Computed values

rev-vdW-DF2 predicts that the band of the O-H stretch of OH bonded to two Al (the higher in wavenumber of 2 such; 3 modes per cell) at the reacting site before the step O-H* + SiMe3(NMe2) → O-SiMe3* + HNMe2 on hydroxyl-terminated α-Al2O3(0001) (15.3 μ-OH/nm²) (in-plane cell area of 1.4 nm²) has a mean length of the stretching bonds of 0.968 Å. transition-state theory on rev-vdW-DF2//r²SCAN+rVV10 predicts that the reaction SiH3Cl → SiH3* + Cl* on adsorbate-free Si(100) with p(2×2) dimer buckling (1.18 nm² supercell, gas pressure 10 Pa) (remark: this method missed its lab check on sticking probabilities; a lower path may exist; with estimated vibrations) has a Arrhenius activation energy of the reaction from the adsorbed state (250 °C) of 0.19 eV, a log10 of the rate constant of the reaction from the adsorbed state in s⁻¹ (250 °C) of 9.9, a log10 of the reverse rate constant in s⁻¹ (250 °C) of -6.1 and a log10 of the reaction probability per collision (250 °C) of -1.9. r2SCAN gives Rh at the Zn position in wurtzite zinc(II) oxide (space group #186) (total magnetic moment 2 μB for q = +1 and 3 μB for q = 0) (remark: this method missed its lab check) a transition level above valence band (+1/0) of 0.61 eV and a transition level below conduction band (+1/0) of 0.65 eV. r²SCAN+rVV10//rev-vdW-DF2 gives the elementary step RuOF3* + * → RuOF2* + F* on Ru(0001) (remark: the same calculation in rev-vdW-DF2 missed its lab check) an activation barrier from the adsorbed reactant of 0.49 eV. transition-state theory on HSE06-D3(BJ)//r²SCAN+rVV10 predicts that the reaction [C2H3O2]* + MoF6 → F* + [C2H3O2]MoF5 at a full inhibitor layer of acetic acid (bound by AcOH + NH2* → C2H3O2* + NH3; 4.3 per nm²), less one molecule per cell, on a-Si3N4 slab terminated by NH2 (4.3 nm⁻²) and NH (4.3 nm⁻²) (1.16 nm² supercell, gas pressure 10 Pa) (remark: not checked against measurements; a higher saddle may lie on the way; an unconfirmed saddle; its edge-sharing tetrahedra may be unusually reactive; its electronic state is in doubt; one patch of a glass that a learned potential made; the slab has a lower form; with estimated vibrations) has a log10 of the rate constant of the reaction from the adsorbed state in s⁻¹ (400 °C) of 1.3. HSE06 ΔSCF on r²SCAN geometries predicts that an O atom (neighbours Zn at 1.85 Å (which has 4 O), Ga at 2.05 Å (6 O), In at 2.07 Å (6 O), Zn at 2.10 Å (6 O); H at 2.22 Å; 2.22 Å from the defect) at interstitial H (charge -1; as H on metal; nearest metals Ga at 1.5 Å, Zn at 2.5 Å, In at 2.6 Å, Zn at 2.9 Å and In at 3.3 Å) in a-InGaZnO4 obtained at a quenching rate of 270 K ps⁻¹ (remark: not checked against measurements; a learned potential made the glass; usually not the lowest form at this charge; without the cell's charged background, about 0.2 eV higher per unit of positive charge) has a core-level O 1s binding-energy shift (relative to its element's mean in the defect-free film) of -0.56 eV. HSE06 predicts that a complex of an O vacancy defect and In at the Hf position in monoclinic hafnium dioxide (space group #14) (O site with Hf coordination number 3 and average bond distance 2.08 Å, supercell moment 1 μB for charge +2, 0 μB for charge +1) (remark: the host itself traps this carrier about as well) has a transition level above valence band (+2/+1) of 0.23 eV and a transition level below conduction band (+2/+1) of 5.49 eV. r²SCAN ΔSCF on r²SCAN+rVV10 geometries predicts that a surface O atom (bonded to Si, and to Si of the adsorbate; 0.1 Å above the adsorbate-free surface's top heavy atom) beside the adsorbed product of the step O-SiH2(NEt2)* + N2O → O-SiH(NEt2)(OH)* + N2 (earlier: SiH2(NEt2)2 binds at O-H and loses NEt2 as HNEt2) on α-cristobalite SiO2(101) with 4.9 single silanols per nm² (coverage 0.61 per nm²) (remark: its lab check passed, but had no case like this; the product may have lower forms) has a core-level O 1s binding energy (from the vacuum level of the adsorbate-free surface, calibrated to one measured line) of 537.86 eV, a core-level O 1s binding-energy shift (relative to the substrate's own line) of -0.11 eV, an initial-state part of the O 1s shift (relative to the substrate's own line) of -0.12 eV and a final-state (screening) part of the O 1s shift (relative to the substrate's own line) of 0.01 eV. r²SCAN+rVV10 predicts that a C atom (in CH3S; bonded to 3 H and S) of reacted MeSH (split into CH3S (on Mo) and H (on Mo)) on bare Mo(110) surface (surface coverage 0.89 nm⁻²) (remark: other products may be lower) has a bond length C-H of 1.09 Å, a bond length C-S of 1.83 Å and a height above the adsorbate-free surface's top heavy atom of 3.6 Å. a collision-limit estimate on ωB97M(2)//PBE0-D3(BJ) gives the gas-phase reaction Bi(SH)3 → Bi(SH)2 + SH (remark: not checked against measurements) a log10 of an upper bound on the high-pressure rate constant in s⁻¹ (200 °C) of -7.5, a log10 of an upper bound on the high-pressure rate constant in s⁻¹ (300 °C) of -3.1 and a log10 of an upper bound on the high-pressure rate constant in s⁻¹ (400 °C) of -0.1. r²SCAN on r²SCAN+rVV10 geometries predicts that I41/amd TiO2 (anatase) as a freestanding (100) slab 9 cation layers thick (clean surface) (remark: not checked against measurements; these methods wrongly put other TiO2 phases below rutile) has an energy relative to the bulk rutile (P42/mnm) phase of 157.9 meV per cation and an energy of the crystal that it was cut from relative to the bulk rutile (P42/mnm) phase of -42.5 meV per cation. r2SCAN gives interstitial B in a stack of monoclinic HfO2(001) between Ti3AlC(001) electrodes (in the electrode's outer plane at interface 1, 7.5×10¹³ per cm²) (remark: one site in one model) a length of the B atom's shortest bond, to Al of 2.12 Å and a Bader charge of the B atom of -2.64 e. PBE0-D3(BJ)/SMD//B3LYP-D4 with no outer waters predicts that the formation of [Co(H3SiO4)2(H2O)4] from [Co(H3SiO4)(H2O)5]⁺ and H3SiO4⁻ in aqueous solution with loss of H2O (ligand, in any protonation state: silicate) (remark: the same calculation in ωB97M-V/SMD missed its lab check; the method's mean absolute error on like measurements is 8.8 log units) has a log10 of the binding constant at 25 °C of 8.3. PBEsol predicts that B on P's site in zinc-blende InP (space group F-43m) (charge -2) has an on-site force constant of B (in any direction) of 11.8 eV/Å². RPBE ΔSCF on r²SCAN+rVV10 geometries predicts that an N atom (bonded to 2 C) of gaseous N-methylmethanimine (MeNCH2) (isolated molecule) has a core-level N 1s binding energy (from the vacuum level, calibrated to one measured line) of 405.12 eV and a core-level N 1s binding-energy shift (relative to N bonded to 3 H in gaseous NH3) of -0.40 eV. r2SCAN predicts that sphalerite-structure ZnO:Mg (41.7 at.% of cations) (zero external stress, random alloy modelled by one Zn28Mg20O48 SQS) (remark: not checked against measurements) has an energy relative to the wurtzite phase of 32.1 meV per formula unit. r²SCAN+rVV10 predicts that CO adsorbed on Ge(100)-(2×1) with one OH and one H per dimer, all OH on the same side of the row (molecular adsorption, coverage 0.78 nm⁻²) (remark: at best metastable, as a reacted form is lower in r2SCAN+rVV10) has a deformation energy of the surface of 0.01 eV, a deformation energy of the adsorbate of 0.00 eV, an interaction energy of the deformed adsorbate and surface of -0.23 eV, a nonlocal dispersion term of the adsorption energy of -0.08 eV, a zero-point energy change on adsorption of 0.03 eV and a highest harmonic wavenumber of the adsorbate of 2209 cm-1. PBE0-D3(BJ)//ωB97X-D3(BJ) gives the gas-phase oxidative addition of CH3OH to Rh(acac) to form RhH(CH3O)(acac) (acac: acetylacetonate) (remark: the same calculation in ωB97M-V missed its lab check on transition metals' reaction enthalpies; a ground state's spin is unsure) a reaction enthalpy at 298 K of -103.3 kJ/mol. PBE0-D3(BJ)//ωB97X-D3(BJ) predicts that the gas-phase proton-transfer reaction InCl3 + CH3OH → In(CH3O)Cl2 + HCl has a reaction enthalpy at 298 K of 84.2 kJ/mol. r²SCAN+rVV10 gives an O atom (bonded to 2 O) of intact adsorbed O3 on clean NiAl(110) surface (surface coverage 1.08 nm⁻²) (remark: at best metastable, as a reacted form is lower) a bond length O-O of 1.47 Å and a height above the adsorbate-free surface's top heavy atom of 2.2 Å. rev-vdW-DF2//r²SCAN+rVV10 gives initially clean monoclinic ZrO2(-111) with 6.8 O per nm² each replaced by 2 Cl (surface area of 1.33 nm² per cell) (remark: a rebuilt layer, which a real surface needn't reach) a shift of the vacuum level from the unmodified surface (against the potential deep in the slab) of 1.39 eV. LDA gives HfO2:Y (Pca2₁, 6.25% cation-site substitution, 1.56% of O sites vacant for charge balance) ((001) film, -2% biaxial strain, one Hf30Y2O63 SQS) (remark: not checked against measurements) a mean static permittivity (at fixed strain) of 20.1, a static permittivity normal to the film (at fixed strain) of 21.5, a mean optical permittivity of 5.10, a static permittivity along the long axis a (at fixed strain) of 17.7, a static permittivity along b (at fixed strain) of 21.2 and a static permittivity along the polar axis c (at fixed strain) of 21.5. DD-PBE0 on r²SCAN geometries gives an additional La atom dissolved in a-SiC:H (42% H) (mean over the most stable site of each cell) (remark: not checked against measurements; the glass is a bond-switching model; charge or spin leaves the guest in some cells) a transition level above valence band (+1/0) of 2.80 eV. r²SCAN-D4/SMD//B3LYP-D4 gives the aqueous cleavage of the Si-O bond of Si(OSiH3)2(CH3)-OSiH3 (a cluster model of a low-k organosilicate) by H2PO4⁻ (3 further explicit waters, etchant at 1 mol/L, associative path) (remark: this method missed its lab check) a Gibbs energy barrier at 25 °C (largest rise from the reactants or any minimum reached first) of 69.0 kJ/mol and a log10 of the Eyring rate per bond in s⁻¹ (25 °C, 1 mol/L of etchant) of 0.7. rev-vdW-DF2 gives SiH3 adsorbed on Si-terminated TiSi(210) (axes b < c < a) a net Bader charge on the adsorbate of -0.44 e, a work function change on adsorption (one adsorbate per 0.97 nm²) of -0.24 eV and a highest harmonic wavenumber of the adsorbate of 2145 cm-1. LC-ωPBE-D3(BJ)/SMD//B3LYP-D4 predicts that the aqueous cleavage of the Ga-N bond of Ga(OH)2(H2O)-NHGa(OH)2(H2O) (a cluster model of GaN) by oxalic acid (3 additional explicit water molecules, 1 M etchant, pathway in which the metal first binds the incoming group) (remark: this method missed its lab check; includes the metal's uptake of water; the metal may hold too few waters; forms with a further bridge, which can be much lower, were left out) has a Gibbs energy of the reactant complex relative to the separated reactants (25 °C) of -8.3 kJ/mol, a Gibbs energy of the first intermediate relative to the separated reactants (with the bond whole and a new group other than water on the metal, 25 °C) of -20.9 kJ/mol, a Gibbs energy of the second transition state relative to the separated reactants (Ga-O forms, 25 °C) of -10.5 kJ/mol, a Gibbs energy of the second intermediate relative to the separated reactants (with the bond whole and a new group other than water on the metal, 25 °C) of -61.4 kJ/mol and a Gibbs energy of the product complex relative to the separated reactants (25 °C) of -86.2 kJ/mol. RPBE gives interstitial N at the coincidence interface of Al3Sc(111) with N-terminated WC-type TaN(0001) (one solute atom per 0.87 nm², matched at 1:4 surface cells, rotated by 0°, TaN strained by -1.6% and -1.6%) (remark: the same calculation in r2SCAN missed its lab check; an idealized interface, with no sites tried inside the TaN; the conductor would break within itself first; the fracture surfaces are metastable) a Rice-Wang change in the work of separation per solute atom (negative if embrittling) (solute on the Al3Sc fracture surface) of -0.47 eV. ωB97M-V/SMD//B3LYP-D4 with no outer waters predicts that the aqueous conversion of [Ti(C5H8NO2)(OH)3(H2O)] (distorted octahedral, singlet, ligand bound by 1 amine N and 1 carboxyl O) to [Ti(C5H8NO2)(OH)3] (trigonal bipyramidal, singlet, ligand bound by 1 amine N and 1 carboxyl O) (balanced by liquid water; ligand, in any protonation state: L-prolinate) (remark: not checked against measurements) has a standard Gibbs energy change at 25 °C of 10.3 kJ/mol. RPBE + transition-state theory with r²SCAN vibrations gives V_Hf-V_Al divacancy in AlHf (space group #63) (remark: the same calculation in r2SCAN missed its lab check on diffusion in compounds; a lower path may exist) a log10 of the defect's own diffusion coefficient in cm²/s at 300 °C (along b) of -20.2. ωB97X-D3(BJ) gives the exchange reaction WOCl4(g) + Al(CH3)3(g) → WO(CH3)Cl3(g) + Al(CH3)2Cl(g) a W-C distance (new bond in the first product) of 2.14 Å, a W-C Mayer bond order (new bond in the first product) of 1.02, a Hirshfeld charge on the W in the first product of 0.69 e, a Al-Cl distance (new bond in the second product) of 2.11 Å, a Al-Cl Mayer bond order (new bond in the second product) of 1.14 and a Hirshfeld charge on the Al in the second product of 0.58 e. r²SCAN+rVV10 predicts that a Cl atom (bonded to Hf, and to Ir of the surface; one of 3 alike) of intact adsorbed HfCl4 on bare Ir(111) surface (surface coverage 0.98 nm⁻²) has a bond length Cl-Hf of 2.51 Å, a bond length Cl-Ir (to the surface) of 2.46 Å and a height above the adsorbate-free surface's top heavy atom of 2.5 Å. harmonic transition-state theory on optB88-vdW//rev-vdW-DF2 gives the elementary step H2O* + * → OH* + H* on Cu(111) (remark: the same calculation in rev-vdW-DF2 missed its lab check on barriers) a log10 of the forward rate constant in s⁻¹ (200 °C) of 0.8, a log10 of the forward rate constant in s⁻¹ (300 °C) of 2.8, a log10 of the forward rate constant in s⁻¹ (400 °C) of 4.3, a log10 of the backward rate constant in s⁻¹ (300 °C, per site at unit coverages) of 3.9 and a log10 of the reaction probability per collision from the gas (300 °C) of -9.1.